formula & functional & remark & result \\
\hline
La$_2$O$_2$S(01$\bar{1}$1)/Ba$_2$Bi$_2$O$_5$(100) stack & r2SCAN+rVV10 & - & work of separation per unit area 0.53 J/m^2; shortest nearest-neighbour distance across the interface 2.46 Å; interface dipole Δ 0.34 eV \\
GeSe(001)/Ag$_2$O$_3$(010) stack & r2SCAN+rVV10 & - & work of separation per unit area 3.34 J/m^2; shortest nearest-neighbour distance across the interface 1.78 Å; interface dipole Δ -1.46 eV \\
Pnma YF3(010) on I-42d ZnGeP2(110) & r2SCAN+rVV10 & - & work of separation per unit area 0.22 J/m^2; shortest nearest-neighbour distance across the interface 2.86 Å; interface dipole Δ 0.15 eV \\
Au(111) coating on Ti-ended Mn5Si3-structured Ti$_5$Si$_3$(0001) & r2SCAN+rVV10 & this method failed its lab check & interface separation energy 3.44 J/m^2; equilibrium contact angle 0 deg \\